Crystal & Space group & Case & Method & Remark & Maximum zone-center phonon frequency (no LO-TO splitting) [cm-1] \\
\hline
MgCdZn$_{2}$S$_{4}$ & P-42m, tetragonal & biaxially strained by +2% in the (001) plane & LDA & without LO-TO splitting & 363 \\
PtAu$_{5}$ & Cmmm, orthorhombic & biaxially strained by -2.4% in the (100) plane & PBEsol & without LO-TO splitting & 172 \\
LuGa4N5 & I4/m & - & r2SCAN & without LO-TO splitting & 686 \\
WMoIrPt & Pmmm, orthorhombic & - & PET-OMat-S (machine-learned potential) & without LO-TO splitting & 180 \\